DFT results

formula	symmetry	case	method	remark	result
tetragonal RuScC2	P4/nmm, no. 129	-	WC	-	density of states within about 0.2 eV of the Fermi level 0.536 states/eV per atom
simple hexagonal germanium	-	-	HSE03	-	density of states within about 0.2 eV of the Fermi level 0.379 states/eV per atom; mean Fermi velocity 16.16 10⁵ m/s
La3Al4Ge2	C2/m	-	LDA+SOC	-	density of states within about 0.2 eV of the Fermi level 0.394 states/eV per atom
tetragonal TlMoOF2	P4/mmm, no. 123	-	GGA-PBEsol	-	density of states within about 0.2 eV of the Fermi level 0.567 states/eV per atom; spin polarisation near the Fermi level -8.47 %
monoclinic Sn2HfTe6	C2/m, no. 12	-1.5% uniaxial strain parallel to [001]	r2SCAN+D3(BJ)	doubtful	density of states within about 0.2 eV of the Fermi level 0.433 states/eV per atom
cubic GaPdRhNi	F-43m, no. 216	(001) plane strained biaxially by +2%, remaining dimensions unchanged	TM	-	density of states within about 0.2 eV of the Fermi level 1.000 states/eV per atom; mean Fermi velocity 1.828 10⁵ m/s; spin polarisation near the Fermi level -76.37 %; largest spin moment on one atom 0.745 μB
monoclinic RhBa4P	C2/m, no. 12	-	AM05	-	density of states within about 0.2 eV of the Fermi level 0.707 states/eV per atom
tetragonal Mo3GeSi5	I4mm, no. 107	+2% equibiaxial strain in (110)	SCAN	-	density of states within about 0.2 eV of the Fermi level 0.078 states/eV per atom
B11 CuTi	-	sheared by +1.5% between the [110] and [001] axes	r²SCAN	-	density of states within about 0.2 eV of the Fermi level 0.580 states/eV per atom; mean Fermi velocity 3.848 10⁵ m/s; energy relative to the unstrained cell 0.842 meV/atom; shear stress 1.304 GPa
YScSi	I4/mmm	-	r²SCAN	doubtful: the average over energy may be far from the value at the Fermi level itself, and can even change the other way	density of states within about 0.2 eV of the Fermi level 1.098 states/eV per atom
hexagonal AuMo4GeC2	P-6m2, no. 187	-0.8% uniaxial strain parallel to [11-20]	r²SCAN	-	density of states within about 0.2 eV of the Fermi level 0.532 states/eV per atom; energy relative to the unstrained cell 0.584 meV/atom; uniaxial stress, positive in tension -1.722 GPa
tetragonal InPt2Lu2	P4/mbm, no. 127	in the Y2Pt2In lattice	r2SCAN+SOC	doubtful	density of states within about 0.2 eV of the Fermi level 0.509 states/eV per atom
trigonal In2Au2Sb	P3m1, no. 156	at a pressure of 3 GPa	revTPSS	-	density of states within about 0.2 eV of the Fermi level 0.390 states/eV per atom
orthorhombic Ga2InZnBa	Imm2, no. 44	-	HSE12s	-	density of states within about 0.2 eV of the Fermi level 0.305 states/eV per atom
rhombohedral MnPdO2	R-3m, no. 166	-	AM05	-	density of states within about 0.2 eV of the Fermi level 0.544 states/eV per atom; mean Fermi velocity 2.473 10⁵ m/s; spin polarisation near the Fermi level 15.39 %; largest spin moment on one atom 3.060 μB
TaTiCo6	Pmm2	-2% biaxial strain in the (001) plane	GGA-PBEsol	-	density of states within about 0.2 eV of the Fermi level 1.136 states/eV per atom; spin polarisation near the Fermi level -45.97 %; largest spin moment on one atom 0.975 μB; energy relative to the unstrained cell 11.86 meV/atom; mean in-plane stress, positive in tension -8.324 GPa
cubic Ti7Ir	Fm-3m, no. 225	-	HSE	doubtful: the average over energy may be far from the value at the Fermi level itself, and can even change the other way	density of states within about 0.2 eV of the Fermi level 1.141 states/eV per atom
MoSe2	P21/m	-3.6% biaxial strain in the (001) plane	OFR2	-	density of states within about 0.2 eV of the Fermi level 0.262 states/eV per atom
tetragonal ordered Hf2Mo0.5W0.5Pb	P4/mmm, no. 123	+1% equibiaxial strain in (100)	GGA-PBEsol	-	density of states within about 0.2 eV of the Fermi level 0.530 states/eV per atom; mean in-plane stress, positive in tension 1.364 GPa
hexagonal Al3NiPt2Hf3	P-62m, no. 189	+1.6% uniaxial strain parallel to [0001]	AM05+SOC	-	density of states within about 0.2 eV of the Fermi level 0.356 states/eV per atom
monoclinic Sn2Ni3Cu2	Cm, no. 8	-	GGA-PBEsol	-	density of states within about 0.2 eV of the Fermi level 0.637 states/eV per atom
Ti3V2N4	C2/m	at 12 GPa	r²SCAN	-	density of states within about 0.2 eV of the Fermi level 0.253 states/eV per atom
Pb5SiC4	R3m	-	vdW-DF-cx	-	density of states within about 0.2 eV of the Fermi level 0.388 states/eV per atom
trigonal Al2Cd2MgCa	P-3m1, no. 164	in the CaMgZn2Al2 lattice	GGA-PBEsol	-	density of states within about 0.2 eV of the Fermi level 0.347 states/eV per atom